1. SnCd2SiAs4 (100) surface (space group I-4), 6.0 Å thick film: PBEsol surface energy σ 0.6 J/m²
2. CuBaBSe3 (001) surface (space group C2/m), 7.1 Å thick film: SCAN+rVV10 (remark: doubtful: it includes the strain energy of another functional's geometry) surface energy σ 0.3 J/m²
3. Y6AlTe2 (space group P-62m), (10-10) surface, 21.3 Å film: N12 (remark: doubtful: it includes the strain energy of another functional's geometry) surface energy σ 0.7 J/m²
4. InRh5Sc4 (101) surface (space group P4/mmm), 12.6 Å thick film: HISS (remark: doubtful: it includes the strain energy of another functional's geometry) surface energy σ 2.3 J/m²
5. AlP (space group P42/mnm), (001) surface, 3.9 Å film: rSCAN (remark: doubtful: it includes the strain energy of another functional's geometry) surface energy σ 0.8 J/m²
6. AgBaF6 (010) surface (space group C2/m), 3.8 Å thick film: HSE06 (remark: doubtful: it includes the strain energy of another functional's geometry) surface energy σ 0.2 J/m²
7. NbTa4C4 (001) surface (space group I4/m), 8.9 Å thick film: HISS+SOC (remark: doubtful: it includes the strain energy of another functional's geometry) surface energy σ 2.1 J/m²
8. WZrO4 (110) surface (space group I41/amd), 3.5 Å thick film: PBEsol surface energy σ 0.8 J/m²
9. SnAg2Y2 (100) surface (space group P4/mbm), 11.4 Å thick film: HSE06 (remark: doubtful: it includes the strain energy of another functional's geometry) surface energy σ 1.0 J/m²
10. GaCuU (11-20) surface (space group P63/mmc), 4.6 Å thick film: PBEsol surface energy σ 1.6 J/m²
11. Ti2Ga2O7 (010) surface (space group P21/c), 14.7 Å thick film: PBEsol surface energy σ 1.0 J/m²
12. epsilon1-Cu3Ge (space group Pmmn), (001) surface, 9.0 Å film: PBEsol surface energy σ 1.1 J/m²
13. AlBAs2 (space group R3m), (11-20) surface, 7.3 Å film: optB88-vdW (remark: doubtful: it includes the strain energy of another functional's geometry) surface energy σ 0.7 J/m²
14. ordered Hf0.4Zr0.6C (100) surface (space group C2/m), 14.2 Å thick film: HISS (remark: doubtful: it includes the strain energy of another functional's geometry) surface energy σ 4.3 J/m²
15. TaCs3O4 (100) surface (space group I-42m), 6.1 Å thick film: PBEsol surface energy σ 0.2 J/m²
16. Si4CGe3 (11-20) surface (space group P3m1), 9.2 Å thick film: r2SCAN+rVV10 (remark: doubtful: it includes the strain energy of another functional's geometry) surface energy σ 0.7 J/m²